Computed values

When B on C's site next to a vacancy of C in 4H-SiC (P63mc) (in its lowest form at each charge) is calculated with DFT-r2SCAN (remark: not checked against measurements), the transition level above valence band (+1/0) is 1.54 eV, the pressure coefficient of the transition level's height above the valence band (+1/0) is -5 meV/GPa and the pressure coefficient of the transition level's depth below the conduction band (+1/0) is 8 meV/GPa.
We ran DFT-HSE06 on interstitial W in zinc-blende AlP (F-43m) (remark: a lower state may be missing; spin-orbit coupling matters here, and is left out; less sure for a partly filled d or f shell; this method missed its lab check) and found that its transition level above valence band (+2/+1) is 0.72 eV, its transition level below conduction band (+2/+1) is 1.56 eV, its transition level above valence band (+1/0) is 1.35 eV and its transition level below conduction band (+1/0) is 0.94 eV.
When a complex of a C-on-O substitution and the O vacancy in m-HfO2 (most stable configuration of each charge state) is calculated with DD-r2SCAN (remark: not checked against measurements), the transition level above valence band (0/-1) is 4.98 eV, the pressure coefficient of the transition level's height above the valence band (0/-1) is 6 meV/GPa and the pressure coefficient of the transition level's depth below the conduction band (0/-1) is 2 meV/GPa.
We ran r2SCAN+rVV10 with spin–orbit coupling on interstitial C inside the layer in free-standing monolayer 2H-MoTe2 (remark: such values missed their lab check) and found that its transition level above valence band (0/-1) is 1.47 eV, its transition level below conduction band (0/-1) is -0.43 eV, its transition level relative to the vacuum level (0/-1) is -3.48 eV, its transition level above valence band (-1/-2) is 1.56 eV, its transition level below conduction band (-1/-2) is -0.52 eV and its transition level relative to the vacuum level (-1/-2) is -3.38 eV.
When interstitial As in cubic In2O3 is calculated with DD-RSH-CAM (remark: a lower state may be missing; an unsure finite-size correction; the host's gap may be too wide; this method missed its lab check), the transition level above valence band (+5/+3) is 1.89 eV and the transition level below conduction band (+5/+3) is 1.79 eV.
When a Mn-on-Ga substitution in zinc-blende GaAs (F-43m) (most stable configuration of each charge state) is calculated with DFT-r2SCAN, the transition level above valence band (0/-1) is 0.10 eV, the pressure coefficient of the transition level's height above the valence band (0/-1) is 8 meV/GPa and the pressure coefficient of the transition level's depth below the conduction band (0/-1) is 103 meV/GPa. Experiment gives GaAs (zincblende, F-43m) a defect level above the valence band of 0.11 eV (for Mn, acceptor, Ga site).
We ran G₀W₀@r2SCAN + r2SCAN relaxation energies on interstitial W in Pb2ZrTiO6 (R3m) (remark: a lower state may be missing; spin-orbit coupling matters here, and is left out; less sure for a partly filled d or f shell; an unsure finite-size correction; the host's gap is unsure; not converged with the cell's size; not checked against measurements) and found that its transition level above valence band (+6/+4) is 2.26 eV.
We ran HISS on a Fe-on-Ga substitution in β-Ga2O3 (6-fold O-coordinated Ga site, mean distance 2.00 Å, total magnetic moment 5 μB for q = 0 and 4 μB for q = -1) (remark: this level is far from its measurements; this method missed its lab check) and found that its transition level above valence band (0/-1) is 4.07 eV and its transition level below conduction band (0/-1) is 1.32 eV. In experiments on Ga2O3 (β, C2/m), the defect level below the conduction band is 0.8 eV (single crystal, for Fe, acceptor, Fe on Ga site, E2 electron trap, approximate) and the defect level below the conduction band is 0.8 eV (for Fe, deep acceptor, mainly on octahedral Ga(II) site).
We ran DFT-HSE06 on interstitial Si in Te-I (remark: an unsure finite-size correction; a lower state may be missing; spin-orbit coupling matters here, and is left out; a charge may not be stable; this method missed its lab check) and found that its transition level above valence band (+2/+1) is 0.13 eV, its transition level below conduction band (+2/+1) is 0.59 eV, its transition level above valence band (+1/0) is 0.22 eV, its transition level below conduction band (+1/0) is 0.50 eV, its transition level above valence band (0/-2) is 0.68 eV and its transition level below conduction band (0/-2) is 0.05 eV.
We ran DFT-r2SCAN on a lattice vacancy in diamond cubic Si (total magnetic moment 1 μB for q = +1 and 0 μB for q = 0) (remark: the spin is unsure; may be wrong, to judge by measurements; this method missed its lab check) and found that its transition level above valence band (+1/0) is 0.04 eV and its transition level below conduction band (+1/0) is 0.73 eV.
We ran G₀W₀@r2SCAN + r2SCAN+rVV10 relaxation energies on a H-on-N substitution in h-BN (remark: the host's gap may be too narrow; a doubtful quasiparticle; not converged with the cell's size; not checked against measurements) and found that its transition level above valence band (+2/0) is 1.60 eV.
We ran r2SCAN with HSE06 band edges on an As-on-O substitution in polar orthorhombic ZrO2 (at the 4a Wyckoff position with 3 Zr + 1 O neighbours, average distance 2.23 Å) (remark: the host's gap may be too narrow; this method missed its lab check) and found that its transition level above valence band (+3/+1) is 2.60 eV and its transition level below conduction band (+3/+1) is 2.90 eV.
We ran DD-r2SCAN on a Zn-on-Mg substitution in B1 MgO (most stable configuration of each charge state) (remark: not checked against measurements) and found that its transition level above valence band (+1/0) is 0.80 eV, its pressure coefficient of the transition level's height above the valence band (+1/0) is 0 meV/GPa and its pressure coefficient of the transition level's depth below the conduction band (+1/0) is 65 meV/GPa.
We ran DFT-HSE06 on a Ta-on-Al substitution in ordered In0.75Al0.25As (P-43m) (alloy with ordered site occupancies) (remark: spin-orbit coupling matters here, and is left out; less sure for a partly filled d or f shell) and found that its transition level above valence band (+2/+1) is 0.47 eV, its transition level below conduction band (+2/+1) is 0.57 eV, its transition level above valence band (+1/0) is 0.82 eV and its transition level below conduction band (+1/0) is 0.21 eV.
When fluorine substituting for selenium in a free-standing 2H Janus WSSe single layer is calculated with DFT-HSE06 (remark: such values missed their lab check), the transition level above valence band (+1/0) is 0.99 eV, the transition level below conduction band (+1/0) is 1.25 eV, the transition level relative to the vacuum level (+1/0) is -4.83 eV, the transition level above valence band (0/-1) is 2.10 eV, the transition level below conduction band (0/-1) is 0.14 eV and the transition level relative to the vacuum level (0/-1) is -3.72 eV.
When a Sn-on-Si substitution in β-Si3N4 is calculated with DD-RSH-CAM, the transition level above valence band (0/-2) is 5.08 eV and the transition level below conduction band (0/-2) is 1.80 eV.
We ran r2SCAN+rVV10 on O2_Se in free-standing monolayer 1T-PtSe2 (remark: the same atoms are lower as another defect; such values missed their lab check) and found that its transition level above valence band (0/-1) is 1.86 eV, its transition level below conduction band (0/-1) is -0.28 eV and its transition level relative to the vacuum level (0/-1) is -4.09 eV.
When a Zn-on-In substitution in zinc-blende InP (F-43m) is calculated with r2SCAN+rVV10 with HSE06 band edges + a hydrogenic model with r2SCAN's band mass (remark: this method missed its lab check), the transition level above valence band (0/-1) is 0.04 eV and the transition level below conduction band (0/-1) is 1.37 eV. In the lab, InP (F-43m) shows a defect level above the valence band of 46.4 meV, or 0.0464 eV (for Zn, acceptor, In site).
When interstitial O in amorphous InGaZnO4 of low density (4.75 g/cm³) (at a site where it rests at charge 0 as a peroxide ion, with O bonded to Zn at 1.92 Å, In at 2.20 Å, and O bonded to In at 2.14 Å, In at 2.31 Å) is calculated with DFT-HSE06 (remark: a learned potential made the glass; not checked against measurements, and a related check on crystals missed; one site in one model; includes a lasting rearrangement of the glass), the transition level above valence band (0/-2) is 2.00 eV.
We ran DFT-HSE06 on a complex of a P-on-Si substitution and interstitial H in zircon-type HfSiO4 (most stable configuration of each charge state) (remark: not checked against measurements) and found that its transition level above valence band (0/-2) is 6.02 eV, its pressure coefficient of the transition level's height above the valence band (0/-2) is 23 meV/GPa and its pressure coefficient of the transition level's depth below the conduction band (0/-2) is 1 meV/GPa.
When W on a lattice site in C (Fd-3m) (most stable configuration of each charge state) is calculated with DD-r2SCAN, the transition level above valence band (+1/0) is 1.27 eV, the pressure coefficient of the transition level's height above the valence band (+1/0) is 1 meV/GPa and the pressure coefficient of the transition level's depth below the conduction band (+1/0) is 4 meV/GPa.
We ran DFT-HSE06 on Zn_Ge in a puckered GeS single layer without substrate (remark: the defect holds the carrier little better than the perfect sheet does; such values missed their lab check) and found that its transition level above valence band (0/-1) is 2.63 eV, its transition level below conduction band (0/-1) is -0.18 eV and its transition level relative to the vacuum level (0/-1) is -2.96 eV.
We ran r2SCAN with HSE06 band edges on interstitial O in rutile MgF2 (remark: a lower state may be missing; a charge may not be stable; an unsure finite-size correction; the carriers may be the host's own; the host's gap may be too narrow) and found that its transition level above valence band (+2/+1) is 0.17 eV and its transition level below conduction band (+2/+1) is 9.30 eV.
We ran DFT-r2SCAN on an extra Ag atom in amorphous Na2Si2O5 (mean over cells' lowest sites) (remark: not checked against measurements; a learned potential made the glass) and found that its transition level above valence band (+1/0) is 3.12 eV and its transition level above valence band (0/-1) is 3.36 eV.